Formula & Space group & Method & La–S nearest-neighbor distance [Å] & NN S–S separation [Å] \\
\hline
La₃S₅ & P6₃/mcm & r²SCAN & 2.88 & 2.89 \\